DFT-r2SCAN run on LaPdGa2Al4 (space group No. 123) finished: phonon-limited basal-plane resistivity at 300 K = 13.79 μΩ·cm, c-axis ρe-ph at 300 K = 23.54 μΩ·cm, e-ph coupling constant = 0.247, electron mean free path (EMFP) at 300 K = 16.64 nm
PET-OMAD-S (machine-learned potential) run on TaWN2 (space group No. 36) finished: volume per atom = 10.4 Å3/atom
DFT-r2SCAN run on ZrTi4C5 (space group No. 87) finished: phonon-limited basal-plane resistivity at 300 K = 16.33 μΩ·cm, c-axis ρe-ph at 300 K = 17.12 μΩ·cm, e-ph coupling constant = 0.235, electron mean free path (EMFP) at 300 K = 18.00 nm
DFT-HSE06 run on Ba2CaAl (space group No. 123), on the lattice of Sr2CaAl (remark: doubtful) finished: average Fermi velocity = 3.678 10⁵ m/s
DFT-HSE06 run on Be2Hg4TeSe5 (space group No. 8), -4.5% biaxial strain in the (001) plane finished: lowest ω_opt(Γ) (< 0 if imaginary) = 28.65 cm^-1
HISS+SOC run on TlK4CuO2S (space group No. 123) finished: computed Eg^dir = 2.508 eV, mh* (harmonic average over directions) = 0.544 mₑ, G_VRH = 11.62 GPa, Hill-averaged Young's modulus = 30.91 GPa, elastic stiffness coefficient c11 = 52.06 GPa, elastic stiffness coefficient c12 = 7.73 GPa
DFT-PBEsol run on BaPtSn2 (space group No. 166) (remark: without LO-TO splitting) finished: ω_max(Γ) = 153 cm^-1
HISS+SOC run on chalcopyrite ZnSnP2, +3% uniaxial strain along [110], other dimensions held finished: computed band-gap energy = 1.80 eV [measured: ZnSnP2 (chalcopyrite, I-42d): band gap 1.45 eV (300 K, direct, undoped)]